{"compound": "monoclinic HfO2", "system": "C_O–Nb_Hf center, charge +2, spin 1/2, on the O site with 3 Hf at a mean 2.08 Å, about C1 symmetry, nucleus: O with 3 Hf at 2.05 to 2.11 Å, 2.8 Å from the atom with the most spin", "method": "PBEsol on HSE06 geometries", "isotropic ¹⁷O hyperfine coupling a [MHz]": -6.52, "axial ¹⁷O hyperfine coupling b (A∥ = a + 2b) [MHz]": -3.27, "quadrupole coupling eQVzz/h of ¹⁷O [MHz]": -0.60, "net spin on the atom (in its Voronoi cell) [electrons]": 0.022}
{"compound": "monoclinic O2Zr", "space_group": "P21/c", "system": "Si_Zr–Si_Zr center, charge -1, spin 1/2, about C1 symmetry, nucleus: O with 1 Si at 1.81 Å and 3 Zr at 2.19 to 2.29 Å, 2.21 Å from the atom with the most spin", "method": "PBEsol on HSE06 geometries", "remark": "this charge is never the stable one", "isotropic ¹⁷O hyperfine coupling a [MHz]": -2.48, "axial ¹⁷O hyperfine coupling b (A∥ = a + 2b) [MHz]": -2.17, "quadrupole coupling eQVzz/h of ¹⁷O [MHz]": -2.54, "net spin on the atom (in its Voronoi cell) [electrons]": 0.050}